r²SCAN+rVV10 run on hexagonal WC(101̄0)/orthorhombic NiSi(111) interface finished: work of separation = 3.72 J/m², shortest distance across = 1.85 Å, contact potential = 0.914 eV